First-principles data

KLiSnAs2 (space group C2/m, monoclinic) was studied in r2SCAN+rVV10, where its m_e* along b equals 0.067 m_0, its electron effective mass along an axis tilted 10 degrees from [101] equals 0.18 m_0 and its electron effective mass along an axis tilted 9 degrees from [10−1] equals 0.36 m_0. Within r2SCAN+rVV10, elpasolite Cs2NaLaBr6 (space group Fm-3m, cubic) is found to have an average QTAIM atomic volume of Cs of 42.9 Å³, an average QTAIM atomic volume of Na of 8.8 Å³, an average QTAIM atomic volume of La of 20.9 Å³ and an average QTAIM atomic volume of Br of 43.2 Å³. BaPbPdF6 (space group Aea2, orthorhombic) was studied in r²SCAN, where its barium 5p occupation number per atom equals 5.9, its centre of gravity of the occupied Ba 5p states with respect to the top of the valence band equals -10.73 eV, its lead 6s occupation number per atom equals 1.9, its centre of gravity of the occupied Pb 6s states with respect to the top of the valence band equals -5.60 eV, its lead 6p occupation number per atom equals 0.6 and its centre of gravity of the occupied Pb 6p states with respect to the top of the valence band equals -4.41 eV. Within r2SCAN+U, K2NiO2 (space group I4/mmm) is found to have a potassium 3p occupation number per atom of 6.0, a centre of gravity of the occupied K 3p states with respect to the top of the valence band of -12.06 eV, a nickel 3d occupation number per atom of 8.2, a centre of gravity of the occupied Ni 3d states with respect to the top of the valence band of -2.51 eV, an oxygen 2p occupation number per atom of 5.1 and a centre of gravity of the occupied O 2p states with respect to the top of the valence band of -1.41 eV. MgPd5Cu2 (space group I4/mmm, tetragonal) was studied in r²SCAN, where its unscreened plasma energy of the conduction electrons equals 5.90 eV, its minimum principal-axis bare plasma energy ħω_p,min equals 5.39 eV, its localized surface plasmon resonance quality factor −ε_1/ε_2 at 633 nm equals 0.62, its total solar absorptance of an opaque surface equals 32 %, its visible light transmission (VLT) through a 10 nm film equals 29 % and its width of the hyperbolic region equals 0.00 eV. Hg6TiAs4Cl7 (space group Pa-3, cubic) was studied in r2SCAN+rVV10, where its avg. Bader charge (Hg) equals 0.41 e, its avg. Bader charge (Ti) equals 1.89 e, its avg. Bader charge (As) equals 0.08 e and its avg. Bader charge (Cl) equals -0.67 e. Within r²SCAN, CaInGa2 (space group P4/mmm, tetragonal) is found to have an avg. Bader charge (Ca) of 1.28 e, an avg. Bader charge (In) of -0.25 e and an avg. Bader charge (Ga) of -0.52 e. Within r²SCAN, CmNi2Pt3 (space group P6/mmm) is found to have a magnitude of the Cm spin magnetic moment with spin-orbit coupling of 6.67 μ_B and a total m_s (with SOC) of 6.72 μB per formula unit. In2GaTe4 (space group I-42m, tetragonal) was studied in r2SCAN+rVV10, where its unscreened plasma frequency equals 3.02 eV, its rms Fermi velocity ⟨v_F²⟩^(1/2) equals 6.07 ×10⁵ m/s, its λ × ρ_0 equals 35.1 ×10⁻¹⁶ Ω m², its lowest plasma frequency ω_p equals 1.89 eV, its maximum plasma frequency equals 3.45 eV and its product of resistivity and electron mean free path along the most favourable axis equals 28.4 ×10⁻¹⁶ Ω m². Within r²SCAN, the 119Sn Mössbauer spectrum of Ba3In2Sn4 (space group C2/m, monoclinic) is found to have a ⟨δ⟩ relative to CaSnO3 or SnO2 of 2.10 mm/s. Within r²SCAN, Sc5Ni2Sn (space group I4/mcm, tetragonal) is found to have a shortest Ni–Ni bond length of 2.62 Å, a shortest Sc–Ni distance of 2.67 Å and a shortest Sc–Sn distance of 3.06 Å. BaCa2Zn2 (space group P21/m, monoclinic) was studied in r²SCAN, where its shortest Zn–Zn bond length equals 2.54 Å, its shortest Ca–Zn distance equals 3.00 Å and its shortest Ba–Zn distance equals 3.44 Å.